Calculated properties

ωB97M-V//ωB97X-D3(BJ) gives the gas-phase protolysis Ti(CH3)2Cp2 + HCl → Ti(CH3)2CpCl + CpH (remark: this method missed its lab check on transition metals' reaction enthalpies) a heat of reaction ΔH at 298 K of -22.1 kJ mol⁻¹, a ΔG of reaction at 100 °C and 1 bar of -45.4 kJ mol⁻¹, a ΔG of reaction at 200 °C and 1 bar of -51.6 kJ mol⁻¹, a ΔG of reaction at 300 °C and 1 bar of -57.6 kJ mol⁻¹ and a ΔG of reaction at 400 °C and 1 bar of -63.5 kJ mol⁻¹.
CCSD(T)//ωB97X-D3(BJ) predicts that the gas-phase reaction GeH4 + CH3C(O)OH → GeH3OC(CH3)(O) + H2 has a heat of reaction ΔH at 298 K of -25.1 kJ mol⁻¹.
PW6B95-D3(BJ)//ωB97X-D3(BJ) gives the gas-phase protolysis Ni(CH2CHCH2)Cp + HN(CH3)2 → Ni(N(CH3)2)Cp + CH3CHCH2 (remark: the same calculation in ωB97M-V missed its lab check on transition metals' reaction enthalpies) a heat of reaction ΔH at 298 K of 34.3 kJ mol⁻¹.
PBE0-D3(BJ)//ωB97X-D3(BJ) predicts that the ligand-exchange pathway from Rh(CH2CHCH2)(CO)2 + In(CH3)3 to Rh(CH3)(CO)2 + In(CH2CHCH2)(CH3)2 in the gas phase (remark: not checked against measurements) has a heat of reaction ΔH at 298 K of 157.2 kJ mol⁻¹.
r²SCAN-D4//ωB97X-D3(BJ) gives the formation of SiCl(CH2)(CH3)2 and HCl from SiCl(CH3)3 and a free Cl atom via gas-phase abstraction a heat of reaction ΔH at 298 K of -20.4 kJ mol⁻¹.
PBE0-D3(BJ)//ωB97X-D3(BJ) gives the ligand-exchange pathway from WH3F3 + SiH4 to WH4F2 + SiH3F in the gas phase (remark: not checked against measurements) a heat of reaction ΔH at 298 K of -3.1 kJ mol⁻¹.
ωB97M-V//ωB97X-D3(BJ) predicts that the gas-phase abstraction Rh(EtCp)(cod) + H → Rh(cyclo[C(CH2CH2)CHCHCHCH])(cod) + H2 (cod: 1,5-cyclooctadiene) (remark: this method missed its lab check on transition metals' reaction enthalpies) has a heat of reaction ΔH at 298 K of -7.7 kJ mol⁻¹, a ΔG of reaction at 100 °C and 1 bar of -18.3 kJ mol⁻¹, a ΔG of reaction at 200 °C and 1 bar of -21.5 kJ mol⁻¹, a ΔG of reaction at 300 °C and 1 bar of -24.9 kJ mol⁻¹ and a ΔG of reaction at 400 °C and 1 bar of -28.4 kJ mol⁻¹.
PBE0-D3(BJ)//ωB97X-D3(BJ) gives the gas-phase ligand exchange YCl3 + Al(N(CH3)2)3 → Y(N(CH3)2)Cl2 + Al(N(CH3)2)2Cl (remark: not checked against measurements) a heat of reaction ΔH at 298 K of 20.8 kJ mol⁻¹.
PW6B95-D3(BJ)//ωB97X-D3(BJ) predicts that the gas-phase reaction BBr2OCH3 + CH3OH → BBr(OCH3)2 + HBr has a heat of reaction ΔH at 298 K of -65.7 kJ mol⁻¹.
PW6B95-D3(BJ)//ωB97X-D3(BJ) predicts that the vapor-phase addition of HI to MoO2(C5H7O2)2 to form MoO(C5H7O2)2(OH)I (acac: acetylacetonate) (remark: not checked against measurements) has a heat of reaction ΔH at 298 K of 20.3 kJ mol⁻¹.
r²SCAN-D4//ωB97X-D3(BJ) gives the abstraction reaction GaF3 + GeH3 → GaF2 + GeH3F in the gas phase a heat of reaction ΔH at 298 K of -19.9 kJ mol⁻¹.
PBE0-D3(BJ)//ωB97X-D3(BJ) gives the gas-phase ligand exchange AlHF2 + AlH3 → AlH2F + AlH2F (remark: not checked against measurements) a heat of reaction ΔH at 298 K of -2.9 kJ mol⁻¹.
ωB97M-V//ωB97X-D3(BJ) gives the gas-phase oxidative addition of SiH4 to the iridium complex Ir(hfac)(CO)2, yielding IrH(SiH3)(hfac)(CO)2 (hfac: hexafluoroacetylacetonate) (remark: this method missed its lab check on transition metals' reaction enthalpies) a heat of reaction ΔH at 298 K of -43.9 kJ mol⁻¹, a ΔG of reaction at 100 °C and 1 bar of 3.3 kJ mol⁻¹, a ΔG of reaction at 200 °C and 1 bar of 16.5 kJ mol⁻¹, a ΔG of reaction at 300 °C and 1 bar of 29.7 kJ mol⁻¹ and a ΔG of reaction at 400 °C and 1 bar of 42.7 kJ mol⁻¹.
PBE0-D3(BJ)//ωB97X-D3(BJ) predicts that the ligand-exchange pathway from GeCl4 + Ga(CH3)3 to GeCl3CH3 + Ga(CH3)2Cl in the gas phase (remark: not checked against measurements) has a heat of reaction ΔH at 298 K of -102.0 kJ mol⁻¹.
ωB97M-V//ωB97X-D3(BJ) gives the gas-phase reaction IrH(CO)4 + HI → IrI(CO)4 + H2 (remark: this method missed its lab check on transition metals' reaction enthalpies) a heat of reaction ΔH at 298 K of -24.5 kJ mol⁻¹, a ΔG of reaction at 100 °C and 1 bar of -13.2 kJ mol⁻¹, a ΔG of reaction at 200 °C and 1 bar of -10.1 kJ mol⁻¹, a ΔG of reaction at 300 °C and 1 bar of -7.1 kJ mol⁻¹ and a ΔG of reaction at 400 °C and 1 bar of -4.3 kJ mol⁻¹.
r²SCAN-D4//ωB97X-D3(BJ) gives the bimolecular oxidative-addition reaction between Pt(CH3)2(CO)(g) and SiH2Cl2(g) producing Pt(SiH2Cl)(CH3)2Cl(CO)(g) (remark: the same calculation in ωB97M-V missed its lab check on transition metals' reaction enthalpies) a heat of reaction ΔH at 298 K of -41.3 kJ mol⁻¹.
CCSD(T)//ωB97X-D3(BJ) gives the gas-phase reaction TiCl2F2 + HF → TiClF3 + HCl (remark: the same calculation in ωB97M-V missed its lab check on transition metals' reaction enthalpies) a heat of reaction ΔH at 298 K of -21.0 kJ mol⁻¹.
CCSD(T)//ωB97X-D3(BJ) gives the gas-phase reaction WCl2F4 + HCl → WCl3F3 + HF (remark: the same calculation in ωB97M-V missed its lab check on transition metals' reaction enthalpies) a heat of reaction ΔH at 298 K of 32.0 kJ mol⁻¹.
r²SCAN-D4//ωB97X-D3(BJ) predicts that MoBr4 + SiHCl3 → Mo(SiCl3)Br3 + HBr (silylation, gas phase) (remark: not checked against measurements) has a heat of reaction ΔH at 298 K of 88.3 kJ mol⁻¹.
r²SCAN-D4//ωB97X-D3(BJ) predicts that the gas-phase ligand exchange WH(O)Cl3 + AlH3 → WH2(O)Cl2 + AlH2Cl (remark: not checked against measurements) has a heat of reaction ΔH at 298 K of -83.6 kJ mol⁻¹.
r²SCAN-D4//ωB97X-D3(BJ) predicts that the gas-phase abstraction Ga(C2H5)3 + Br → Ga(CH3CH)(C2H5)2 + HBr has a heat of reaction ΔH at 298 K of 6.3 kJ mol⁻¹.
PBE0-D3(BJ)//ωB97X-D3(BJ) gives the gas-phase oxidative addition Rh(Me-amd)(CO) + SiH2Cl2 → RhH(Me-amd)(SiHCl2)(CO) (Me-amd: N,N'-dimethylacetamidinate) (remark: the same calculation in ωB97M-V missed its lab check on transition metals' reaction enthalpies) a heat of reaction ΔH at 298 K of -189.0 kJ mol⁻¹.
PBE0-D3(BJ)//ωB97X-D3(BJ) gives the gas-phase reaction MoO(CH3O)2Cl2 + CH3OH → MoO(CH3O)3Cl + HCl (remark: the same calculation in ωB97M-V missed its lab check on transition metals' reaction enthalpies) a heat of reaction ΔH at 298 K of 20.9 kJ mol⁻¹.
ωB97M-V//ωB97X-D3(BJ) gives the gas-phase ligand exchange via proton transfer MoF5 + CH3CH(CH3)OH → Mo(CH3CH(CH3)O)F4 + HF (remark: this method missed its lab check on transition metals' reaction enthalpies) a heat of reaction ΔH at 298 K of -34.5 kJ mol⁻¹, a ΔG of reaction at 100 °C and 1 bar of -21.0 kJ mol⁻¹, a ΔG of reaction at 200 °C and 1 bar of -17.2 kJ mol⁻¹, a ΔG of reaction at 300 °C and 1 bar of -13.5 kJ mol⁻¹ and a ΔG of reaction at 400 °C and 1 bar of -9.9 kJ mol⁻¹.